Relaxed structures from a DFT study of the ligand transfer F* + SnCl2 → Cl* + SnFCl, which hands Cl to a top Zn atom (originally bonded to 4 F and 1 O) on fluorinated wurtzite ZnO(10-10), with 11.9 F per nm²

They can include metastable forms and reference structures, such as a clean host or a free molecule. Learned potentials proposed many of the starting structures, and made any amorphous part.

A slab (Cl2F32O48SnZn64), relaxed in r2SCAN+rVV10 with the first 72 atoms held:
147
Lattice="12.232 0 0 -5.4269 10.9622 0 0 0 30" pbc="T T F"
F 7.604 2.604 6
F 3.189 5.344 6
F -1.225 8.085 6
F 6.592 10.825 6
F 5.708 0.108 6.566
F 1.293 2.848 6.566
F 9.11 5.589 6.566
F 4.696 8.329 6.566
Zn 0.763 1.065 7.164
Zn 8.58 3.806 7.164
Zn 4.166 6.546 7.164
Zn -0.249 9.287 7.164
Zn 6.806 1.475 7.353
Zn 2.391 4.216 7.353
Zn -2.023 6.957 7.353
Zn 5.794 9.697 7.353
O 2.419 0.333 7.753
O 10.237 3.073 7.753
O 5.822 5.814 7.753
O 1.407 8.554 7.753
F 8.484 0.379 7.923
F 4.069 3.119 7.923
F -0.345 5.86 7.923
F 7.472 8.6 7.923
O 11.643 0.29 8.563
Zn 10.093 1.431 8.645
O 7.228 3.031 8.563
Zn 5.678 4.171 8.645
O 2.813 5.771 8.563
Zn 1.264 6.912 8.645
O -1.601 8.512 8.563
Zn -3.151 9.652 8.645
Zn 3.641 1.34 8.679
Zn -0.774 4.081 8.679
Zn 7.043 6.822 8.679
Zn 2.629 9.562 8.679
F 5.519 0.695 8.988
F 1.105 3.436 8.988
F 8.922 6.176 8.988
F 4.507 8.917 8.988
Zn 12.2 0.006 10.413
Zn 7.785 2.747 10.413
Zn 3.371 5.487 10.413
Zn -1.044 8.228 10.413
O 9.46 1.704 10.505
O 5.045 4.444 10.505
O 0.63 7.185 10.505
O -3.784 9.925 10.505
O 3.331 1.725 10.573
O -1.083 4.466 10.573
O 6.734 7.206 10.573
O 2.319 9.947 10.573
Zn 6.114 0.017 10.766
Zn 1.699 2.757 10.766
Zn -2.716 5.498 10.766
Zn 5.102 8.238 10.766
Zn 9.171 0.023 11.44
Zn 10.832 2.724 11.447
Zn 4.756 2.763 11.44
Zn 0.342 5.504 11.44
Zn 6.417 5.465 11.447
Zn -4.073 8.244 11.44
Zn 2.002 8.205 11.447
Zn -2.412 10.946 11.447
O 0.27 1.677 11.48
O 6.446 1.766 11.519
O 8.087 4.417 11.48
O 2.031 4.507 11.519
O -2.384 7.247 11.519
O 3.673 7.158 11.48
O -0.742 9.898 11.48
O 5.433 9.988 11.519
O 2.507 0.285 13.329
O 8.644 0.384 13.333
Zn 0.827 1.313 13.326
O 10.312 3.057 13.321
Zn 8.625 4.071 13.324
O 5.872 5.763 13.337
O -0.176 5.896 13.305
Zn 4.2 6.808 13.34
O 7.638 8.596 13.311
Zn -0.179 9.547 13.345
Zn 6.955 1.409 13.403
O 4.258 3.08 13.353
Zn 2.598 4.145 13.37
Zn -1.846 6.929 13.385
O 1.49 8.504 13.354
Zn 5.968 9.63 13.363
Zn -0.516 4.157 14.05
Zn 4.001 1.304 14.079
O 1.114 3.092 14.144
Zn 7.31 6.838 14.062
Zn 2.869 9.617 14.115
O 8.961 5.818 14.156
O 4.522 8.577 14.182
O 5.623 0.248 14.327
O 11.648 0.361 14.287
O 7.296 3.09 14.309
O 2.827 5.832 14.309
Zn 9.977 1.417 14.385
Zn 1.142 6.85 14.445
O -1.531 8.592 14.356
Zn -3.239 9.571 14.377
Zn 5.602 4.099 14.455
F 3.1 1.644 15.82
F 6.657 7.432 15.839
F -1.114 4.763 15.867
Zn 1.366 2.716 16.007
Zn 4.83 8.199 16.05
F 2.382 10.107 16.038
Zn 12.196 0.046 16.122
Zn 9.239 5.429 16.056
O 9.52 1.807 16.247
Zn 7.855 2.836 16.217
Zn 3.411 5.578 16.17
Zn -0.948 8.295 16.229
O -3.872 9.911 16.201
Zn 5.964 0.05 16.324
F 5.883 2.046 16.275
O 5.005 4.532 16.267
O 0.567 7.109 16.301
F -2.756 7.348 16.465
F 1.827 4.454 16.698
F 5.148 10.004 16.818
O 7.971 4.527 17.022
O 0.429 1.582 17.112
O 3.722 7.195 17.105
O -0.89 10.014 17.17
Zn 2.761 0.128 17.287
Zn 9.045 0.282 17.447
Zn -4.097 8.439 17.5
Zn 10.976 2.355 17.647
Zn 4.683 3.056 17.553
Zn 6.383 5.413 17.593
Zn 0.079 5.584 17.601
Zn 2.002 7.598 17.682
F 3.655 1.62 18.265
F -0.88 4.083 18.323
F 7.028 7.138 18.313
Cl 7.113 0.874 18.453
F 1.261 8.981 18.729
F -3.162 9.72 18.721
F 10.261 0.97 18.781
F 5.489 4.211 18.85
F 1.544 6.049 18.761
Cl -1.346 7.181 18.942
Sn -0.677 9.644 19.308

A slab (Cl2F32O48SnZn64), relaxed in r2SCAN+rVV10 with the first 72 atoms held:
147
Lattice="12.232 0 0 -5.4269 10.9622 0 0 0 30" pbc="T T F"
F 7.604 2.604 6
F 3.189 5.344 6
F -1.225 8.085 6
F 6.592 10.825 6
F 5.708 0.108 6.566
F 1.293 2.848 6.566
F 9.11 5.589 6.566
F 4.696 8.329 6.566
Zn 0.763 1.065 7.164
Zn 8.58 3.806 7.164
Zn 4.166 6.546 7.164
Zn -0.249 9.287 7.164
Zn 6.806 1.475 7.353
Zn 2.391 4.216 7.353
Zn -2.023 6.957 7.353
Zn 5.794 9.697 7.353
O 2.419 0.333 7.753
O 10.237 3.073 7.753
O 5.822 5.814 7.753
O 1.407 8.554 7.753
F 8.484 0.379 7.923
F 4.069 3.119 7.923
F -0.345 5.86 7.923
F 7.472 8.6 7.923
O 11.643 0.29 8.563
Zn 10.093 1.431 8.645
O 7.228 3.031 8.563
Zn 5.678 4.171 8.645
O 2.813 5.771 8.563
Zn 1.264 6.912 8.645
O -1.601 8.512 8.563
Zn -3.151 9.652 8.645
Zn 3.641 1.34 8.679
Zn -0.774 4.081 8.679
Zn 7.043 6.822 8.679
Zn 2.629 9.562 8.679
F 5.519 0.695 8.988
F 1.105 3.436 8.988
F 8.922 6.176 8.988
F 4.507 8.917 8.988
Zn 12.2 0.006 10.413
Zn 7.785 2.747 10.413
Zn 3.371 5.487 10.413
Zn -1.044 8.228 10.413
O 9.46 1.704 10.505
O 5.045 4.444 10.505
O 0.63 7.185 10.505
O -3.784 9.925 10.505
O 3.331 1.725 10.573
O -1.083 4.466 10.573
O 6.734 7.206 10.573
O 2.319 9.947 10.573
Zn 6.114 0.017 10.766
Zn 1.699 2.757 10.766
Zn -2.716 5.498 10.766
Zn 5.102 8.238 10.766
Zn 9.171 0.023 11.44
Zn 10.832 2.724 11.447
Zn 4.756 2.763 11.44
Zn 0.342 5.504 11.44
Zn 6.417 5.465 11.447
Zn -4.073 8.244 11.44
Zn 2.002 8.205 11.447
Zn -2.412 10.946 11.447
O 0.27 1.677 11.48
O 6.446 1.766 11.519
O 8.087 4.417 11.48
O 2.031 4.507 11.519
O -2.384 7.247 11.519
O 3.673 7.158 11.48
O -0.742 9.898 11.48
O 5.433 9.988 11.519
O 2.473 0.287 13.313
O 8.62 0.374 13.29
Zn 0.813 1.336 13.348
O 4.211 3.082 13.295
Zn 8.622 4.064 13.335
O -0.188 5.876 13.326
Zn 4.223 6.811 13.344
O 1.468 8.528 13.319
O 7.671 8.564 13.331
Zn -0.192 9.593 13.334
Zn 6.973 1.433 13.38
O 10.304 3.033 13.354
Zn 2.577 4.168 13.386
O 5.911 5.771 13.366
Zn -1.868 6.919 13.391
Zn 6.01 9.61 13.367
Zn 2.914 9.586 14.043
Zn 3.859 1.378 14.126
Zn -0.494 4.119 14.061
Zn 7.336 6.842 14.148
O 5.546 0.381 14.234
O 1.143 3.092 14.204
O 4.558 8.567 14.206
O 11.691 0.32 14.309
O 2.873 5.832 14.338
O 8.972 5.762 14.269
O -1.56 8.618 14.277
Zn 10.011 1.319 14.354
O 7.258 3.111 14.359
Zn 5.538 4.086 14.387
Zn 1.203 6.858 14.379
Zn -3.264 9.624 14.434
F 2.974 1.581 15.895
F 6.718 7.587 15.915
F 2.223 9.958 15.875
F -0.911 4.736 15.972
O 9.308 1.441 16.138
Zn 1.36 2.749 16.125
Zn 7.904 2.77 16.143
O 4.78 4.088 16.135
Zn 4.841 8.204 16.103
Zn -0.934 8.325 16.135
Zn 0.45 10.91 16.094
Zn -0.003 0.172 16.221
Zn 3.583 5.524 16.218
Zn 9.398 5.465 16.152
O 0.651 7.226 16.223
F -2.732 7.406 16.315
O -3.859 10.018 16.262
F 6.434 1.65 16.935
O -0.079 1.909 16.943
F 1.879 4.512 16.851
O 3.612 7.2 17.039
F 5.278 9.948 16.96
O -0.766 9.938 17.072
O 8.899 4.023 17.259
Zn 0.308 5.675 17.39
Zn -4.115 8.405 17.409
Zn 9.004 0.075 17.489
Zn 10.458 2.613 17.491
Zn 1.981 8.062 17.498
Zn -2.399 10.825 17.514
Zn 4.905 2.904 17.583
F -1.51 6.474 18.227
F 7.661 6.694 18.189
F 3.771 1.564 18.31
F 2.523 9.715 18.361
F 6.216 3.838 18.706
Zn 7.87 4.814 18.733
F 9.631 1.383 18.779
F -3.247 9.512 18.753
F 1.014 6.9 18.888
Cl -0.186 4.065 19.15
Sn -0.938 6.305 20.202
Cl 8.955 5.044 20.67

A slab (Cl2F32O48SnZn64), relaxed in r2SCAN+rVV10 with the first 72 atoms held:
147
Lattice="12.232 0 0 -5.4269 10.9622 0 0 0 30" pbc="T T F"
F 7.604 2.604 6
F 3.189 5.344 6
F -1.225 8.085 6
F 6.592 10.825 6
F 5.708 0.108 6.566
F 1.293 2.848 6.566
F 9.11 5.589 6.566
F 4.696 8.329 6.566
Zn 0.763 1.065 7.164
Zn 8.58 3.806 7.164
Zn 4.166 6.546 7.164
Zn -0.249 9.287 7.164
Zn 6.806 1.475 7.353
Zn 2.391 4.216 7.353
Zn -2.023 6.957 7.353
Zn 5.794 9.697 7.353
O 2.419 0.333 7.753
O 10.237 3.073 7.753
O 5.822 5.814 7.753
O 1.407 8.554 7.753
F 8.484 0.379 7.923
F 4.069 3.119 7.923
F -0.345 5.86 7.923
F 7.472 8.6 7.923
O 11.643 0.29 8.563
Zn 10.093 1.431 8.645
O 7.228 3.031 8.563
Zn 5.678 4.171 8.645
O 2.813 5.771 8.563
Zn 1.264 6.912 8.645
O -1.601 8.512 8.563
Zn -3.151 9.652 8.645
Zn 3.641 1.34 8.679
Zn -0.774 4.081 8.679
Zn 7.043 6.822 8.679
Zn 2.629 9.562 8.679
F 5.519 0.695 8.988
F 1.105 3.436 8.988
F 8.922 6.176 8.988
F 4.507 8.917 8.988
Zn 12.2 0.006 10.413
Zn 7.785 2.747 10.413
Zn 3.371 5.487 10.413
Zn -1.044 8.228 10.413
O 9.46 1.704 10.505
O 5.045 4.444 10.505
O 0.63 7.185 10.505
O -3.784 9.925 10.505
O 3.331 1.725 10.573
O -1.083 4.466 10.573
O 6.734 7.206 10.573
O 2.319 9.947 10.573
Zn 6.114 0.017 10.766
Zn 1.699 2.757 10.766
Zn -2.716 5.498 10.766
Zn 5.102 8.238 10.766
Zn 9.171 0.023 11.44
Zn 10.832 2.724 11.447
Zn 4.756 2.763 11.44
Zn 0.342 5.504 11.44
Zn 6.417 5.465 11.447
Zn -4.073 8.244 11.44
Zn 2.002 8.205 11.447
Zn -2.412 10.946 11.447
O 0.27 1.677 11.48
O 6.446 1.766 11.519
O 8.087 4.417 11.48
O 2.031 4.507 11.519
O -2.384 7.247 11.519
O 3.673 7.158 11.48
O -0.742 9.898 11.48
O 5.433 9.988 11.519
O 2.487 0.313 13.336
O 8.622 0.349 13.286
Zn 0.796 1.323 13.336
O 4.253 3.147 13.32
O -0.16 5.835 13.333
Zn 4.223 6.817 13.343
O 1.462 8.517 13.302
O 7.638 8.611 13.3
Zn -0.196 9.572 13.344
Zn 6.985 1.432 13.391
O 10.294 3.014 13.365
Zn 8.6 4.053 13.351
Zn 2.57 4.162 13.389
O 5.894 5.766 13.353
Zn -1.812 6.897 13.359
Zn 5.968 9.643 13.376
Zn 7.335 6.85 14.032
Zn 3.924 1.393 14.059
Zn -0.515 4.097 14.096
Zn 2.876 9.597 14.094
O 5.554 0.348 14.222
O 1.128 3.06 14.219
O 8.987 5.823 14.185
O 4.542 8.58 14.213
O 2.877 5.831 14.335
O -1.576 8.574 14.295
O 11.682 0.348 14.361
Zn 9.958 1.325 14.409
O 7.257 3.091 14.357
Zn 1.208 6.867 14.361
Zn -3.253 9.601 14.382
Zn 5.58 4.107 14.484
F 6.743 7.48 15.83
F 3.363 2.027 15.857
F 2.016 9.778 15.869
F -1.065 4.737 15.968
Zn 5.824 0.014 16.132
O 9.12 1.285 16.116
Zn 1.488 2.668 16.087
Zn 9.26 5.455 16.063
Zn 4.878 8.177 16.091
Zn 0.081 0.052 16.186
Zn 7.937 2.734 16.244
Zn 3.504 5.572 16.232
O 0.598 7.279 16.179
Zn -0.998 8.384 16.153
O -3.786 9.856 16.231
O 5.031 4.422 16.351
F 1.762 4.555 16.569
F 6.212 1.767 16.874
F -2.518 7.211 16.888
O 8.11 4.418 17.021
O 3.592 7.262 17.03
F 5.412 9.878 16.963
O -0.819 9.974 17.107
O 0.521 1.579 17.216
Zn 0.255 5.717 17.208
Zn 1.973 8.18 17.414
Zn 8.018 8.329 17.447
Zn 9.233 0.13 17.582
Zn 4.615 2.891 17.637
Zn 6.472 5.148 17.646
Zn -2.497 10.721 17.632
F 3.509 1.478 18.328
F 6.989 6.928 18.266
F 2.639 9.793 18.336
F -0.184 4.492 18.653
F 5.859 3.762 18.842
F 1.003 6.856 18.773
F -3.515 9.53 18.806
F 10.323 1.042 18.888
Zn -0.235 1.978 18.857
Cl 3.067 4.523 19.26
Sn 0.983 5.192 20.357
Cl 0.428 2.514 20.856

A slab (ClF31O48Zn64), relaxed in r2SCAN+rVV10 with the first 72 atoms held:
144
Lattice="12.232 0 0 -5.4269 10.9622 0 0 0 30" pbc="T T F"
F 7.604 2.604 6
F 3.189 5.344 6
F -1.225 8.085 6
F 6.592 10.825 6
F 5.708 0.108 6.566
F 1.293 2.848 6.566
F 9.11 5.589 6.566
F 4.696 8.329 6.566
Zn 0.763 1.065 7.164
Zn 8.58 3.806 7.164
Zn 4.166 6.546 7.164
Zn -0.249 9.287 7.164
Zn 6.806 1.475 7.353
Zn 2.391 4.216 7.353
Zn -2.023 6.957 7.353
Zn 5.794 9.697 7.353
O 2.419 0.333 7.753
O 10.237 3.073 7.753
O 5.822 5.814 7.753
O 1.407 8.554 7.753
F 8.484 0.379 7.923
F 4.069 3.119 7.923
F -0.345 5.86 7.923
F 7.472 8.6 7.923
O 11.643 0.29 8.563
Zn 10.093 1.431 8.645
O 7.228 3.031 8.563
Zn 5.678 4.171 8.645
O 2.813 5.771 8.563
Zn 1.264 6.912 8.645
O -1.601 8.512 8.563
Zn -3.151 9.652 8.645
Zn 3.641 1.34 8.679
Zn -0.774 4.081 8.679
Zn 7.043 6.822 8.679
Zn 2.629 9.562 8.679
F 5.519 0.695 8.988
F 1.105 3.436 8.988
F 8.922 6.176 8.988
F 4.507 8.917 8.988
Zn 12.2 0.006 10.413
Zn 7.785 2.747 10.413
Zn 3.371 5.487 10.413
Zn -1.044 8.228 10.413
O 9.46 1.704 10.505
O 5.045 4.444 10.505
O 0.63 7.185 10.505
O -3.784 9.925 10.505
O 3.331 1.725 10.573
O -1.083 4.466 10.573
O 6.734 7.206 10.573
O 2.319 9.947 10.573
Zn 6.114 0.017 10.766
Zn 1.699 2.757 10.766
Zn -2.716 5.498 10.766
Zn 5.102 8.238 10.766
Zn 9.171 0.023 11.44
Zn 10.832 2.724 11.447
Zn 4.756 2.763 11.44
Zn 0.342 5.504 11.44
Zn 6.417 5.465 11.447
Zn -4.073 8.244 11.44
Zn 2.002 8.205 11.447
Zn -2.412 10.946 11.447
O 0.27 1.677 11.48
O 6.446 1.766 11.519
O 8.087 4.417 11.48
O 2.031 4.507 11.519
O -2.384 7.247 11.519
O 3.673 7.158 11.48
O -0.742 9.898 11.48
O 5.433 9.988 11.519
O 2.479 0.294 13.341
O 8.665 0.387 13.309
Zn 0.795 1.327 13.347
O 10.298 3.032 13.343
O 4.248 3.13 13.307
O 5.893 5.776 13.345
O -0.163 5.873 13.311
Zn 4.206 6.803 13.344
O 1.467 8.519 13.34
O 7.659 8.603 13.311
Zn -0.216 9.553 13.347
Zn 6.986 1.405 13.373
Zn 8.614 4.068 13.351
Zn 2.572 4.152 13.374
Zn -1.842 6.892 13.376
Zn 5.986 9.63 13.371
Zn -0.505 4.122 14.05
Zn 2.907 9.594 14.043
Zn 3.908 1.382 14.055
Zn 7.341 6.843 14.055
O 5.547 0.345 14.212
O 1.133 3.083 14.204
O 8.978 5.809 14.227
O 4.545 8.561 14.196
O 11.676 0.334 14.337
O 7.258 3.07 14.327
O 2.843 5.819 14.331
O -1.566 8.559 14.335
Zn 9.996 1.367 14.424
Zn 5.585 4.107 14.422
Zn 1.168 6.855 14.423
Zn -3.246 9.591 14.424
F 3.292 2.04 15.832
F 6.745 7.533 15.825
F 2.299 10.246 15.829
F -1.055 4.756 15.857
Zn 1.418 2.719 16.1
Zn 9.298 5.432 16.137
Zn 4.869 8.183 16.083
Zn 0.421 10.936 16.106
Zn 0.082 0.063 16.192
Zn 7.883 2.808 16.188
Zn 3.472 5.544 16.186
Zn -0.931 8.293 16.188
O 9.416 1.644 16.271
O 5.002 4.384 16.26
O 0.628 7.163 16.277
O -3.8 9.884 16.273
F 6.273 1.742 16.889
F 1.843 4.495 16.883
F -2.548 7.232 16.87
F 5.268 9.96 16.862
O 7.985 4.484 17.005
O 3.658 7.198 17.046
O 0.2 1.726 17.053
O -0.787 9.942 17.065
Zn 9.005 0.068 17.447
Zn 4.6 2.842 17.477
Zn 0.238 5.645 17.507
Zn 8.018 8.318 17.474
Zn 2.014 7.945 17.644
Zn 10.762 2.375 17.673
Zn 6.351 5.201 17.651
Zn -2.444 10.658 17.663
F 3.506 1.479 18.265
F 6.898 6.973 18.26
F 2.467 9.715 18.276
Cl -1.218 4.397 18.716
F 9.862 1.105 18.826
F 5.386 3.996 18.819
F 1.138 6.721 18.845
F -3.402 9.44 18.824

A slab (Cl2F32O48SnZn64), relaxed in r2SCAN+rVV10 with the first 72 atoms held:
147
Lattice="12.232 0 0 -5.4269 10.9622 0 0 0 30" pbc="T T F"
F 7.604 2.604 6
F 3.189 5.344 6
F -1.225 8.085 6
F 6.592 10.825 6
F 5.708 0.108 6.566
F 1.293 2.848 6.566
F 9.11 5.589 6.566
F 4.696 8.329 6.566
Zn 0.763 1.065 7.164
Zn 8.58 3.806 7.164
Zn 4.166 6.546 7.164
Zn -0.249 9.287 7.164
Zn 6.806 1.475 7.353
Zn 2.391 4.216 7.353
Zn -2.023 6.957 7.353
Zn 5.794 9.697 7.353
O 2.419 0.333 7.753
O 10.237 3.073 7.753
O 5.822 5.814 7.753
O 1.407 8.554 7.753
F 8.484 0.379 7.923
F 4.069 3.119 7.923
F -0.345 5.86 7.923
F 7.472 8.6 7.923
O 11.643 0.29 8.563
Zn 10.093 1.431 8.645
O 7.228 3.031 8.563
Zn 5.678 4.171 8.645
O 2.813 5.771 8.563
Zn 1.264 6.912 8.645
O -1.601 8.512 8.563
Zn -3.151 9.652 8.645
Zn 3.641 1.34 8.679
Zn -0.774 4.081 8.679
Zn 7.043 6.822 8.679
Zn 2.629 9.562 8.679
F 5.519 0.695 8.988
F 1.105 3.436 8.988
F 8.922 6.176 8.988
F 4.507 8.917 8.988
Zn 12.2 0.006 10.413
Zn 7.785 2.747 10.413
Zn 3.371 5.487 10.413
Zn -1.044 8.228 10.413
O 9.46 1.704 10.505
O 5.045 4.444 10.505
O 0.63 7.185 10.505
O -3.784 9.925 10.505
O 3.331 1.725 10.573
O -1.083 4.466 10.573
O 6.734 7.206 10.573
O 2.319 9.947 10.573
Zn 6.114 0.017 10.766
Zn 1.699 2.757 10.766
Zn -2.716 5.498 10.766
Zn 5.102 8.238 10.766
Zn 9.171 0.023 11.44
Zn 10.832 2.724 11.447
Zn 4.756 2.763 11.44
Zn 0.342 5.504 11.44
Zn 6.417 5.465 11.447
Zn -4.073 8.244 11.44
Zn 2.002 8.205 11.447
Zn -2.412 10.946 11.447
O 0.27 1.677 11.48
O 6.446 1.766 11.519
O 8.087 4.417 11.48
O 2.031 4.507 11.519
O -2.384 7.247 11.519
O 3.673 7.158 11.48
O -0.742 9.898 11.48
O 5.433 9.988 11.519
O 8.669 0.351 13.338
Zn 0.847 1.322 13.335
O 10.284 2.99 13.307
O 4.257 3.091 13.346
Zn 8.598 4.003 13.314
O 5.867 5.77 13.327
O -0.214 5.882 13.312
Zn 4.213 6.846 13.349
O 1.461 8.508 13.309
O 7.654 8.639 13.317
Zn -0.213 9.557 13.349
O 2.523 0.306 13.364
Zn 6.977 1.386 13.381
Zn 2.614 4.15 13.358
Zn -1.878 6.936 13.388
Zn 5.987 9.689 13.396
Zn -0.547 4.123 13.967
Zn 7.296 6.871 13.994
O 1.107 3.121 14.147
O 8.918 5.789 14.108
Zn 2.87 9.573 14.102
Zn 3.987 1.342 14.176
O 4.567 8.597 14.223
O 5.613 0.275 14.251
O 7.284 3.051 14.347
O 2.811 5.849 14.274
O -1.596 8.601 14.326
O 11.765 0.37 14.434
Zn 10.025 1.339 14.397
Zn 5.606 4.092 14.434
Zn 1.134 6.874 14.383
Zn -3.273 9.634 14.472
F -1.254 4.358 15.83
F 6.725 7.466 15.819
F 3.08 1.892 15.878
Zn 9.132 5.281 15.942
F 2.157 9.809 15.927
Zn 1.379 2.848 16.007
Zn 3.449 5.735 16.112
Zn 4.89 8.305 16.135
Zn 5.945 0.087 16.242
O 9.518 1.658 16.231
F 5.572 2.092 16.165
Zn 7.735 2.588 16.25
O 5.014 4.645 16.219
O 0.589 7.216 16.223
Zn -0.952 8.372 16.178
Zn 0.121 0.157 16.332
O -3.878 9.814 16.36
F -2.511 7.052 16.515
F 1.828 4.604 16.828
F 5.324 10.061 16.95
O 8.114 4.268 17.079
O 3.645 7.314 17.05
O -0.829 10.039 17.052
O 0.255 1.925 17.228
Zn 10.622 2.827 17.34
Zn 4.397 3.126 17.338
Zn 8.067 8.069 17.338
F 7.256 1.017 17.473
Zn 0.259 5.834 17.513
Zn 6.456 5.094 17.609
Zn 2.032 8.16 17.578
Zn 9.092 0.24 17.671
Zn -2.493 10.275 17.833
F -0.725 4.412 18.272
F 6.924 6.84 18.262
F 2.894 2.516 18.363
F 2.833 9.679 18.469
F -2.781 8.475 18.603
F 5.52 3.829 18.742
F 1.067 6.987 18.816
Sn 0.932 2.409 19.241
Cl 10.078 1.617 19.294
Cl -3.892 10.934 19.507

A slab (Cl2F32O48SnZn64), relaxed in r2SCAN+rVV10 with the first 72 atoms held:
147
Lattice="12.232 0 0 -5.4269 10.9622 0 0 0 30" pbc="T T F"
F 7.604 2.604 6
F 3.189 5.344 6
F -1.225 8.085 6
F 6.592 10.825 6
F 5.708 0.108 6.566
F 1.293 2.848 6.566
F 9.11 5.589 6.566
F 4.696 8.329 6.566
Zn 0.763 1.065 7.164
Zn 8.58 3.806 7.164
Zn 4.166 6.546 7.164
Zn -0.249 9.287 7.164
Zn 6.806 1.475 7.353
Zn 2.391 4.216 7.353
Zn -2.023 6.957 7.353
Zn 5.794 9.697 7.353
O 2.419 0.333 7.753
O 10.237 3.073 7.753
O 5.822 5.814 7.753
O 1.407 8.554 7.753
F 8.484 0.379 7.923
F 4.069 3.119 7.923
F -0.345 5.86 7.923
F 7.472 8.6 7.923
O 11.643 0.29 8.563
Zn 10.093 1.431 8.645
O 7.228 3.031 8.563
Zn 5.678 4.171 8.645
O 2.813 5.771 8.563
Zn 1.264 6.912 8.645
O -1.601 8.512 8.563
Zn -3.151 9.652 8.645
Zn 3.641 1.34 8.679
Zn -0.774 4.081 8.679
Zn 7.043 6.822 8.679
Zn 2.629 9.562 8.679
F 5.519 0.695 8.988
F 1.105 3.436 8.988
F 8.922 6.176 8.988
F 4.507 8.917 8.988
Zn 12.2 0.006 10.413
Zn 7.785 2.747 10.413
Zn 3.371 5.487 10.413
Zn -1.044 8.228 10.413
O 9.46 1.704 10.505
O 5.045 4.444 10.505
O 0.63 7.185 10.505
O -3.784 9.925 10.505
O 3.331 1.725 10.573
O -1.083 4.466 10.573
O 6.734 7.206 10.573
O 2.319 9.947 10.573
Zn 6.114 0.017 10.766
Zn 1.699 2.757 10.766
Zn -2.716 5.498 10.766
Zn 5.102 8.238 10.766
Zn 9.171 0.023 11.44
Zn 10.832 2.724 11.447
Zn 4.756 2.763 11.44
Zn 0.342 5.504 11.44
Zn 6.417 5.465 11.447
Zn -4.073 8.244 11.44
Zn 2.002 8.205 11.447
Zn -2.412 10.946 11.447
O 0.27 1.677 11.48
O 6.446 1.766 11.519
O 8.087 4.417 11.48
O 2.031 4.507 11.519
O -2.384 7.247 11.519
O 3.673 7.158 11.48
O -0.742 9.898 11.48
O 5.433 9.988 11.519
O 8.644 0.402 13.31
Zn 0.803 1.335 13.349
O 10.305 3.044 13.341
O 4.247 3.1 13.324
Zn 8.61 4.054 13.33
O 5.874 5.75 13.315
O -0.174 5.864 13.321
Zn 4.221 6.814 13.348
O 1.474 8.518 13.344
O 7.628 8.554 13.291
Zn -0.201 9.557 13.338
O 2.485 0.282 13.361
Zn 6.971 1.428 13.38
Zn 2.593 4.164 13.371
Zn -1.847 6.907 13.379
Zn 6.01 9.655 13.377
Zn 2.943 9.587 14.013
Zn 3.882 1.381 14.118
Zn -0.487 4.108 14.068
Zn 7.282 6.841 14.095
O 5.54 0.344 14.246
O 1.169 3.086 14.216
O 8.947 5.81 14.162
O 4.58 8.571 14.187
O 11.669 0.366 14.32
O 7.246 3.092 14.341
O 2.872 5.818 14.336
O -1.545 8.588 14.348
Zn 10 1.373 14.415
Zn 5.557 4.132 14.428
Zn 1.194 6.833 14.405
Zn -3.274 9.549 14.401
F 2.397 10.15 15.842
F -1.121 4.674 15.895
F 6.429 7.036 15.882
F 3.39 2.03 15.973
Zn 9.229 5.409 16.039
Zn 1.509 2.725 16.107
Zn 4.837 8.258 16.104
O -4.146 9.624 16.085
Zn 0.521 10.908 16.07
Zn 0.107 0.097 16.206
Zn 7.925 2.84 16.176
Zn 3.47 5.648 16.24
Zn -0.977 8.209 16.191
O 9.47 1.7 16.271
O 4.993 4.446 16.27
O 0.604 7.064 16.253
F -2.702 7.278 16.525
F 6.37 1.714 16.844
F 1.896 4.494 16.907
F 5.253 10 16.925
O 0.238 1.762 17.018
O 3.443 7.384 16.954
O 8.068 4.466 17.097
O -0.121 9.589 17.217
Zn 0.19 5.595 17.444
Zn 1.808 8.319 17.398
Zn 9.104 0.2 17.525
Zn 4.761 2.872 17.482
Zn 6.417 5.328 17.54
Zn -4.116 8.399 17.497
Zn 10.843 2.526 17.613
F 7.088 7.043 18.335
F 4.169 1.269 18.422
F -0.748 4.211 18.395
F 2.539 9.901 18.356
F -1.182 6.978 18.48
Zn -1.22 10.306 18.627
F -2.888 9.334 18.71
F 5.493 4.11 18.79
F 9.925 1.354 18.856
Cl 1.56 6.621 19.383
Sn -0.72 6.997 20.461
Cl -0.311 9.521 20.59
